{"formula": "Pd3Au12In", "sg": "P4/mmm", "case": "V(Au)⁰ (site 4 of 5), relative to the pure elements, supercell of 32 atoms", "xc": "r2SCAN meta-GGA", "remark": "doubtful", "energy of formation [eV]": 0.85}
{"formula": "B4P2AsSb", "sg": "R3m", "case": "V(As)⁰, relative to the pure elements, supercell of 72 atoms", "xc": "r2SCAN meta-GGA", "energy of formation [eV]": 5.53}
{"formula": "WMo3Se4Te4", "sg": "Pmm2", "case": "W(Se)⁰ (next to 2 Mo and 1 W), relative to the pure elements, supercell of 24 atoms", "xc": "DFT-LDA", "remark": "doubtful: it includes the strain energy of another functional's geometry", "energy of formation [eV]": 5.55}
{"formula": "CoPt2Al4", "sg": "R-3m", "case": "Al(Pt)⁰, relative to the pure elements, supercell of 28 atoms", "xc": "PET-OMat-S (machine-learned potential)", "energy of formation [eV]": 3.06}
{"formula": "UPd2Al3", "sg": "P6/mmm, no. 191", "case": "neutral Pd on the U site, 36-atom cell, μ_i = μ_i(pure element)", "xc": "r2SCAN meta-GGA", "remark": "not the ground state; doubtful: it includes the strain energy of another functional's geometry", "energy of formation [eV]": 1.53}
{"formula": "Hf3Ti2C2N3", "sg": "Imm2", "case": "V(Ti)⁰ (next to 4 C and 2 N), relative to the pure elements, supercell of 50 atoms", "xc": "SevenNet-0 (machine-learned potential)", "energy of formation [eV]": 4.53}
{"formula": "Ga6N5Sb", "sg": "Pm", "case": "V(N)⁰ (site 3 of 5), relative to the pure elements, supercell of 24 atoms", "xc": "DFT (PBEsol)", "energy of formation [eV]": 0.49}
{"formula": "Pb3Cd3S5Se", "sg": "P1", "case": "S(Pb)⁰ (site 1 of 3), relative to the pure elements, supercell of 24 atoms", "xc": "DFT-LDA", "remark": "doubtful: it includes the strain energy of another functional's geometry", "energy of formation [eV]": 1.85}